r²SCAN predicts that Nb6Rh5Ir (Immm) has an unscreened intraband plasma energy of 7.07 eV, a minimum principal-axis bare plasma energy ħω_p,min of 6.44 eV, a lowest plasmon frequency of 9.89 eV, an αs (opaque sample) of 34 %, a VLT (10 nm film) of 12 % and a hyperbolic window width of 0.00 eV.

r²SCAN+rVV10 gives SrSn6Bi2 (C2/m) an unscreened intraband plasma energy of 3.86 eV, a minimum principal-axis bare plasma energy ħω_p,min of 2.44 eV, a lowest plasmon frequency of 13.13 eV, a plasmonic figure of merit −ε′/ε″ at 633 nm of 0.35, an αs (opaque sample) of 31 % and a VLT (10 nm film) of 15 %.

r²SCAN gives Ca2TaIr4Ge3 (P-4m2) an unscreened intraband plasma energy of 2.72 eV, a minimum principal-axis bare plasma energy ħω_p,min of 1.36 eV, a lowest plasmon frequency of 17.48 eV, a plasmonic figure of merit −ε′/ε″ at 633 nm of 0.06, an αs (opaque sample) of 51 % and a VLT (10 nm film) of 33 %.

r²SCAN predicts that Ca8Pd3Au2 (Cmmm) has an unscreened intraband plasma energy of 3.09 eV, a minimum principal-axis bare plasma energy ħω_p,min of 2.93 eV, a lowest plasmon frequency of 4.26 eV, a transparency bandwidth above the plasmon resonance of 0.00 eV, a plasmonic figure of merit −ε′/ε″ at 633 nm of 1.0 and an αs (opaque sample) of 35 %.

r²SCAN gives HfCoB3 (Cmcm) an unscreened intraband plasma energy of 2.59 eV, a minimum principal-axis bare plasma energy ħω_p,min of 2.32 eV, a lowest plasmon frequency of 22.89 eV, an αs (opaque sample) of 46 %, a VLT (10 nm film) of 19 % and a hyperbolic window width of 0.00 eV.

r²SCAN gives LaIrAl (Pnma) an unscreened intraband plasma energy of 3.63 eV, a minimum principal-axis bare plasma energy ħω_p,min of 2.50 eV, a lowest plasmon frequency of 14.11 eV, a plasmonic figure of merit −ε′/ε″ at 633 nm of 0.04, an αs (opaque sample) of 42 % and a VLT (10 nm film) of 26 %.

r²SCAN predicts that Y4In2CN (P-3m1) has an unscreened intraband plasma energy of 3.65 eV, a minimum principal-axis bare plasma energy ħω_p,min of 0.65 eV, a lowest plasmon frequency of 12.53 eV, an αs (opaque sample) of 49 %, a VLT (10 nm film) of 38 % and a hyperbolic window width of 0.02 eV.

r²SCAN gives ZrAsP (Pnma) an unscreened intraband plasma energy of 2.02 eV, a minimum principal-axis bare plasma energy ħω_p,min of 1.31 eV, a lowest plasmon frequency of 18.91 eV, an αs (opaque sample) of 49 %, a VLT (10 nm film) of 22 % and a hyperbolic window width of 0.00 eV.